crystal  system  method  remark  result
Al2O3 on Si(001)  O atom (bonded to 3 Al at 1.79 to 1.93 Å; 2.5 Å from the defect's centre; 4.6 Å into the amorphous Al2O3 from the interface) at an O vacancy (charge 0; 4.3 Å into the amorphous Al2O3 from the interface) in a stack  r2SCAN ΔSCF on HSE06 geometries  atoms' shifts narrowly missed their lab check; one small model of the interface  O 1s chemical shift from the average binding energy in the bulk-like region of the amorphous Al₂O₃ in the absence of the defect -0.43 eV
adsorbate-free Au(111)  band of the rock of CH3 bonded to N (mixed with the antisymmetric N-C stretch of CH3 bonded to N; the 4th highest in wavenumber of 4 such; one mode per cell) at the reacting site after the step SiMe3(NMe2) → SiMe3* + NMe2*, cell area 1.2 nm²  r2SCAN+rVV10  such values missed their lab check in r2SCAN+rVV10; the real surface's full reconstruction is left out; the product may have lower forms  band position (harmonic approximation) 1028 cm⁻¹; harmonic wavenumber after deuteration (H → D) 806 cm⁻¹